Computed values

formula & space group & case & functional & result & observed \\
\hline
trigonal ordered Cs$_{0.5}$K$_{2.5}$As & #156 & - & r2SCAN+rVV10 & ρ 2.60 g cm⁻³; decomposition energy ΔE$_d$ (compound minus competing phases) 15 meV per atom; cohesive energy of the solid 1.90 eV/atom & - \\
triclinic Hg$_5$O$_3$BrF & #2 & - & r2SCAN+rVV10 & ρ 9.96 g cm⁻³; cohesive energy of the solid 2.08 eV/atom & - \\
Ti3Zn2B5 & R-3m & - & PBE & ρ 5.14 g cm⁻³; decomposition energy ΔE$_d$ (compound minus competing phases) 42 meV per atom; cohesive energy of the solid 5.73 eV/atom; electronic DOS g(E$_F$) 0.28 per eV per atom & - \\
tetragonal lanthanum oxyfluoride & - & - & r²SCAN & ρ 5.97 g cm⁻³; decomposition energy ΔE$_d$ (compound minus competing phases) -58 meV per atom; cohesive energy of the solid 6.71 eV/atom & LaOF (phase not stated): density = 6.02 g/cm³ \\
rhombohedral Ir$_2$InLuS$_6$ & #146 & - & r²SCAN & ρ 7.32 g cm⁻³; decomposition energy ΔE$_d$ (compound minus competing phases) 111 meV per atom; cohesive energy of the solid 4.78 eV/atom & - \\
monoclinic TiBe$_2$Ca$_2$N$_4$ & #11 & - & PBE & ρ 3.12 g cm⁻³; decomposition energy ΔE$_d$ (compound minus competing phases) 80 meV per atom; cohesive energy of the solid 5.33 eV/atom & - \\
rhombohedral Ag$_3$F & #166 & no spin & r²SCAN & ρ 9.25 g cm⁻³; cohesive energy of the solid 3.00 eV/atom; electronic DOS g(E$_F$) 0.154 per eV per atom & - \\
tetragonal AlTlTe$_2$ & #119 & - & r²SCAN & ρ 6.20 g cm⁻³; decomposition energy ΔE$_d$ (compound minus competing phases) 72 meV per atom; cohesive energy of the solid 3.05 eV/atom & - \\
Li5Mn3O8 & P1 & - & r²SCAN & ρ 4.08 g cm⁻³; decomposition energy ΔE$_d$ (compound minus competing phases) 23 meV per atom; cohesive energy of the solid 4.74 eV/atom & - \\
orthorhombic ZrAg$_2$Tl$_2$Te$_4$ & #21 & - & r2SCAN+rVV10 & ρ 7.02 g cm⁻³; decomposition energy ΔE$_d$ (compound minus competing phases) 50 meV per atom; cohesive energy of the solid 3.48 eV/atom & - \\
monoclinic IrFe$_3$O$_6$ & #7 & - & r²SCAN & ρ 7.38 g cm⁻³; decomposition energy ΔE$_d$ (compound minus competing phases) 77 meV per atom; cohesive energy of the solid 5.22 eV/atom & - \\
orthorhombic Cu$_2$Sr$_2$O$_5$ & #51 & - & PBEsol & ρ 5.71 g cm⁻³; electronic DOS g(E$_F$) 0.49 per eV per atom & - \\